Calculated properties

Compound & Symmetry & Case & Theory & Result & experiment \\
\hline
SrSn$_{5}$Te$_{6}$ & C2/m & - & r²SCAN & volume 33 Å³ per atom & - \\
Nb$_{4}$Au$_{3}$ & P6/mmm & - & r²SCAN & lattice constant a 5.314 Å; lattice constant c 5.106 Å; density 12.80 g/cm³; mean distance to the nearest neighbour 2.663 Å; mean distance from Nb to its nearest neighbour 2.668 Å & - \\
Ga$_{3}$AlP$_{2}$As$_{2}$ & P3m1 & +2.4% uniaxial strain along [1-100] & optB88-vdW & calculated smallest direct gap 0.679 eV & - \\
RuCu$_{8}$ & I4/mmm & on the lattice of RuNi8 & r²SCAN & lowest optical phonon at the zone centre (negative if imaginary) 158.5 cm⁻¹ & - \\
Y$_{2}$BiO$_{2}$ & I4/mmm & +1.2% biaxial strain in the (100) plane & r²SCAN & lowest optical phonon at the zone centre (negative if imaginary) 54.19 cm⁻¹ & - \\
CsI & Fm-3m & - & PET-OMAD-S (machine-learned potential) & shear modulus (Hill average) 3.77 GPa; Young's modulus (Hill average) 9.94 GPa; elastic constant C11 22.33 GPa; elastic constant C12 2.64 GPa; elastic constant C44 1.72 GPa; highest zone-centre vibration of the computed cell 60.04 cm⁻¹ & CsI (Pm-3m): Young's modulus 18 GPa; CsI (cubic, Pm-3m): shear modulus 7.1 GPa (293 K, polycrystalline average calculated from single-crystal elastic data) \\
CdSnPAs & R3m & - & LDA & energy of formation 0.0 eV per atom & - \\
WNi$_{6}$In & P4/mmm & - & PBEsol & lowest optical phonon at the zone centre (negative if imaginary) 113.1 cm⁻¹; resistivity from phonons at 300 K (in the basal plane) 40.78 μΩ cm; resistivity from phonons at 300 K (along c) 59.02 μΩ cm; electron-phonon coupling constant λ 0.254; electrons' mean free path at 300 K 4.376 nm & - \\
InAl2NP2 & Imm2 & - & PET-MAD-S 1.6 (machine-learned potential) & volume 18 Å³ per atom & - \\
InB3N4 & P-43m & -1% biaxial strain in the (111) plane & PBEsol & volume 8 Å³ per atom & - \\
Ag$_{3}$BiTe$_{4}$ & I4/mmm & - & r²SCAN & energy of formation -0.1 eV per atom & - \\
ScAgTe2 & P-3m1 & - & r²SCAN & energy of formation -0.9 eV per atom & - \\